{"compound": "RbAc2IrO6(O2)", "space_group": "P2/m", "method": "DFT (r2SCAN)", "volume [Å³/atom]": 14.8}